{"formula": "CaS2Sc", "sg": "No. 166", "xc": "DFT (PBEsol)", "heat of formation [eV per atom]": -2.08}
{"formula": "In2AlO4F", "sg": "Pnma", "xc": "hybrid DFT (HSE06)", "calculated minimum vertical gap between the valence and conduction bands [eV]": 3.52, "bandgap calculated with spin–orbit coupling (SOC) [eV]": 3.50}